{"compound": "niobium trialuminide (NbAl3)", "space_group": "I4/mmm, no. 139", "system": "aluminum-site zirconium, most stable of the symmetry-inequivalent sites, chemical-potential limits from the pure elements or the onset of spontaneous vacancies, other compounds neglected", "method": "PBEsol on r2SCAN geometries", "remark": "not checked against measurements", "solution energy of Zr under Nb-rich conditions, relative to bulk Zr [eV]": 0.31, "solution energy of Zr under Al-rich conditions, relative to bulk Zr [eV]": 0.87}
{"compound": "monoclinic hafnium oxide", "system": "oxygen-site sulfur next to hafnium-site titanium, q = +1, S = 1/2, 3-fold coordinated O site with a mean Hf–O distance of 2.08 Å, approximate C1 symmetry", "method": "DD-PBE0 on HSE06 geometries", "remark": "this charge is never the stable one", "N↑ − N↓ summed over all Hf atoms [electrons]": 0.03, "N↑ − N↓ summed over all O atoms [electrons]": 0.46, "N↑ − N↓ summed over all S atoms [electrons]": 0.50, "N↑ − N↓ summed over all Ti atoms [electrons]": 0.01}
{"compound": "clean GaAs(110) under +3.0% biaxial strain", "system": "neutral In atom on Ga's site, 1.44 nm² supercell", "method": "ωB97M-V//r2SCAN+rVV10", "remark": "r2SCAN+rVV10 missed its lab check", "E(top layer) − E(layer 6) [eV]": -0.08, "segregation energy from the 6th to the 2nd atomic layer, negative if favorable [eV]": -0.04, "6th-to-3rd-layer segregation energy, negative when segregation is favoured [eV]": -0.03, "E_seg, 6th → 4th layer (negative if favorable) [eV]": 0.01}
{"compound": "amorphous In-Ga-Zn oxide (In:Ga:Zn = 2:1:3)", "system": "Zn atom (bonded to 4 O; 3.08 Å from the defect) at an O vacancy holding one H (charge -1; as H on metal; the missing O was bonded to 2 In and 2 Zn; nearest metals Zn at 1.5 Å, In at 1.7 Å, Zn at 2.1 Å, In at 2.5 Å and In at 3.5 Å)", "method": "r²SCAN", "remark": "such values missed their lab check; a learned potential made the glass; it may ionize in a larger cell; metals trap two of the electrons, and in HSE06 such forms are almost never as stable as charge +1", "zinc-67 quadrupolar coupling C_Q [MHz]": -21.3, "quadrupole asymmetry parameter η": 0.38}